First-principles data

PBEsol gives TaNb2AsO10 (space group Cm) (at a pressure of 8 GPa) a volume of 11.8 Å³ per atom.
PBEsol gives Ti9Mn3CN2 (space group P-3m1) a density of states within about 0.4 eV of the Fermi energy of 0.919 states/eV per atom, a spin polarization ratio near the Fermi energy of -11.10 % and a maximum spin magnetic moment on a single atom of 3.064 Bohr magnetons.
AM05 gives BaRh3Sn2 (space group P6/mmm) a density of states within about 0.2 eV of the Fermi energy of 0.368 states/eV per atom.
r2SCAN gives Ga3Al5As8 (space group P1) a total energy with respect to the Cm configuration with 50% unlike-atom pairs of 0.264 meV/atom.